First-principles data

vdW-DF3-opt1 gives Ba2O5I [C2] a volume per atom of 20.6 Å3/atom.